Computed values

Neutral As_Te (site 2 of 2) in triclinic Sc6GeAs2Te3 (No. 2) (36-atom simulation cell, with respect to the elemental phases) was studied in GGA-PBEsol, where its E_f equals 0.0 eV. Within HSE03+SOC, monoclinic Na3Tl2Br5(100) (No. 12) (6.3 Å slab) is found to have a theoretical lowest direct bandgap of 3.611 eV.